Calculated properties

compound & space group & theory & result \\
\hline
CdBaAs2O7 & No. 2 & DFT (r2SCAN) & distance to the next valence band 0.00 eV \\
Rh4BaSb12 & No. 204 & r²SCAN+rVV10 & states at Fermi level with spin-orbit coupling 0.49 per eV per atom \\